DFT results

AlB7As8 (space group Pmm2); GFN1-xTB (tight binding) (remark: doubtful: it relaxed to a cell whose proportions differ from the given one's by over 8%); lowest optical phonon at the zone centre (negative if imaginary) -366.9 cm⁻¹